Computed values

crystal  symmetry  system  method  result
TaSn2  P6422, hexagonal  -  DFT-PBEsol  DOS within ~0.2 eV of EF 0.505 states/eV per atom
Ni2Se  Cmcm, orthorhombic  -  optB88-vdW  DOS within ~0.2 eV of EF 1.110 states/eV per atom
PbCdSnTe3  P3m1, trigonal  (0001) plane strained biaxially by +2.4%  DFT (LDA)  DOS within ~0.2 eV of EF 0.060 states/eV per atom
TiMo2Si3Ge3  C2  +2.4% uniaxial strain along [010], other dimensions held  hybrid DFT (HSE06)  DOS within ~0.2 eV of EF 0.160 states/eV per atom
B2 TiRu  -  -  DFT (r2SCAN)  DOS within ~0.2 eV of EF 0.232 states/eV per atom; mean magnitude of the group velocity on the Fermi surface 6.942 10⁵ m/s; stiffness matrix element C12 117.9 GPa; stiffness matrix element C44 93.64 GPa
Pt4Cu3Sn  I4/mmm, tetragonal  -  AM05  DOS within ~0.2 eV of EF 0.344 states/eV per atom
V2Rh3Pt  Cmmm  -  DFT (r2SCAN)  DOS within ~0.2 eV of EF 0.922 states/eV per atom
PbGe3  P-4m2, tetragonal  with the lattice vectors of SnGe3  DFT-PBEsol  DOS within ~0.2 eV of EF 0.094 states/eV per atom
hcp Cu  P63/mmc  +4.5% biaxial strain in the (0001) plane, other dimensions held  SCAN  DOS within ~0.2 eV of EF 0.321 states/eV per atom; mean magnitude of the group velocity on the Fermi surface 9.897 10⁵ m/s
LaNiAl  C2/m  +2.25% shear strain between [010] and [100]  DFT (r2SCAN)  DOS within ~0.2 eV of EF 0.455 states/eV per atom; strain energy Es 1.767 meV atom⁻¹; shearing stress 1.205 GPa
BaRh3Sn2  P6/mmm, hexagonal  -  hybrid DFT (HSE06)  DOS within ~0.2 eV of EF 0.244 states/eV per atom
Rb2TaBr6  Fm-3m, cubic  with the lattice vectors of Cs2TaBr6  DFT (LDA)  DOS within ~0.2 eV of EF 0.853 states/eV per atom